formula & case & method & remark & result \\
\hline
gaseous GaCl2(NEt2) & - & PBE0-D3(BJ) & - & interatomic distance between the central gallium atom and the chlorine atom of the ligand 2.120 angstrom; interatomic distance between the central gallium atom and the nitrogen atom of the ligand 1.786 angstrom; IAO atomic charge at the Ga centre 0.84 e; QTAIM charge on the central Ga 1.61 e \\
gaseous GaCl3(NHMe2) & name: trichloro(dimethylamine)gallium & ωB97X-D3(BJ) & - & central atom–ligand distance d(Ga–Cl) 2.155 angstrom; R_Ga–N 2.045 angstrom; minimum bond angle θ(Cl–Ga–Cl) 115 °; θ_max(Cl–Ga–Cl) 116 °; Cl–Ga–N interatomic angle 102 ° \\
gaseous GaCl(NMe3)⁻ & doublet, anion of: chloro(trimethylamine)gallium & ωB97X-D3(BJ) & more diffuse functions might bind the anion more; the ion is at best metastable & R_Ga–Cl 2.459 angstrom; R_Ga–N 2.589 angstrom; Cl–Ga–N interatomic angle 84 ° \\
gaseous GaCl(NH2)2 & - & PBE0-D3(BJ) & - & interatomic distance between the central gallium atom and the chlorine atom of the ligand 2.136 angstrom; interatomic distance between the central gallium atom and the nitrogen atom of the ligand 1.798 angstrom; IAO atomic charge at the Ga centre 0.99 e; QTAIM charge on the central Ga 1.67 e \\
gaseous GaCl2(SH) & - & PBE0-D3(BJ) & - & interatomic distance between the central gallium atom and the chlorine atom of the ligand 2.117 angstrom; interatomic distance between the central gallium atom and the sulfur atom of the ligand 2.164 angstrom; IAO atomic charge at the Ga centre 0.74 e; QTAIM charge on the central Ga 1.50 e \\
gaseous GaCl2(NH2)⁻ & doublet, anion of: amidodichlorogallium & ωB97X-D3(BJ) & - & central atom–ligand distance d(Ga–Cl) 2.290 angstrom; R_Ga–N 1.909 angstrom; chlorine–gallium–chlorine angle 109 °; Cl–Ga–N interatomic angle 106 ° \\
gaseous GaClBr⁺ & singlet, cation of: bromochlorogallium & ωB97X-D3(BJ) & - & R_Ga–Cl 2.023 angstrom; R_Ga–Br 2.153 angstrom; Br–Ga–Cl interatomic angle 180 ° \\
gaseous GaCl2⁺ & singlet, cation of: gallium dichloride & ωB97X-D3(BJ) & - & central atom–ligand distance d(Ga–Cl) 2.019 angstrom; chlorine–gallium–chlorine angle 180 ° \\
gaseous GaCl2(NSi2H6)⁺ & doublet, cation of: dichloro(disilylamido)gallium & ωB97X-D3(BJ) & - & central atom–ligand distance d(Ga–Cl) 2.076 angstrom; R_Ga–N 1.943 angstrom; chlorine–gallium–chlorine angle 135 °; Cl–Ga–N interatomic angle 112 ° \\
metathesis reaction GaF₃ + Al(CH₃)₂Cl → GaClF₂ + Al(CH₃)₂F in the gas phase & - & ωB97X-D3(BJ) & - & Ga-Cl distance (new bond, first product) 2.09 angstrom; Mayer bond order of the new Ga-Cl bond in the first product 1.22; Hirshfeld partial charge on the Ga atom of the first product 0.72 e; Al-F distance (new bond, second product) 1.67 angstrom; MBO(Al–F) for the new bond in the second product 1.06; Hirshfeld charge on Al in the second product 0.65 e \\
gaseous GaCl(AsH3)⁻ & doublet, anion of: (arsine)chlorogallium & ωB97X-D3(BJ) & - & R_Ga–Cl 2.455 angstrom; R_Ga–As 3.079 angstrom; As–Ga–Cl interatomic angle 70 ° \\
gaseous GaCl2(StBu) & - & PBE0-D3(BJ) & - & interatomic distance between the central gallium atom and the chlorine atom of the ligand 2.122 angstrom; interatomic distance between the central gallium atom and the sulfur atom of the ligand 2.155 angstrom; IAO atomic charge at the Ga centre 0.69 e; QTAIM charge on the central Ga 1.47 e \\
gaseous [GaCl2(NEt2)]2 & - & PBE0-D3(BJ) & - & interatomic distance between the central gallium atom and the chlorine atom of the ligand 2.147 angstrom; interatomic distance between the central gallium atom and the nitrogen atom of the ligand 1.994 angstrom; IAO atomic charge at the Ga centre 0.79 e; QTAIM charge on the central Ga 1.66 e; through-space distance between the two central atoms 2.820 angstrom \\
gaseous GaCl3(PMe3) & - & PBE0-D3(BJ) & - & interatomic distance between the central gallium atom and the chlorine atom of the ligand 2.165 angstrom; interatomic distance between the central gallium atom and the phosphorus atom of the ligand 2.375 angstrom; IAO atomic charge at the Ga centre 0.60 e; QTAIM charge on the central Ga 1.53 e \\
gaseous GaCl2(NEtMe) & name: dichloro(ethylmethylamido)gallium & ωB97X-D3(BJ) & - & central atom–ligand distance d(Ga–Cl) 2.125 angstrom; R_Ga–N 1.793 angstrom; chlorine–gallium–chlorine angle 118 °; Cl–Ga–N interatomic angle 121 ° \\
gaseous GaCl(OEt)⁻ & singlet, anion of: chloro(ethoxo)gallium & ωB97X-D3(BJ) & - & R_Ga–Cl 2.433 angstrom; R_Ga–O 1.884 angstrom; Cl–Ga–O interatomic angle 98 ° \\
gaseous GaCl3(NMe3)⁻ & doublet, anion of: trichloro(trimethylamine)gallium & ωB97X-D3(BJ) & - & central atom–ligand distance d(Ga–Cl) 2.393 angstrom; R_Ga–N 2.262 angstrom; minimum bond angle θ(Cl–Ga–Cl) 119 °; θ_max(Cl–Ga–Cl) 120 °; Cl–Ga–N interatomic angle 88 ° \\
gaseous GaCl2(NMe2)⁺ & doublet, cation of: dichloro(dimethylamido)gallium & ωB97X-D3(BJ) & - & central atom–ligand distance d(Ga–Cl) 2.073 angstrom; R_Ga–N 1.965 angstrom; chlorine–gallium–chlorine angle 136 °; Cl–Ga–N interatomic angle 112 ° \\
gaseous GaCl2(NEt2)⁻ & doublet, anion of: dichloro(diethylamido)gallium & ωB97X-D3(BJ) & - & central atom–ligand distance d(Ga–Cl) 2.280 angstrom; R_Ga–N 1.895 angstrom; chlorine–gallium–chlorine angle 110 °; smallest Cl–Ga–N bond angle 105 °; largest Cl–Ga–N bond angle 106 ° \\
gaseous GaCl3(OMe2) & - & PBE0-D3(BJ) & - & interatomic distance between the central gallium atom and the chlorine atom of the ligand 2.136 angstrom; interatomic distance between the central gallium atom and the oxygen atom of the ligand 2.038 angstrom; IAO atomic charge at the Ga centre 0.80 e; QTAIM charge on the central Ga 1.70 e \\
gaseous GaCl(NEt2)⁻ & singlet, anion of: chloro(diethylamido)gallium & ωB97X-D3(BJ) & - & R_Ga–Cl 2.409 angstrom; R_Ga–N 1.937 angstrom; Cl–Ga–N interatomic angle 96 ° \\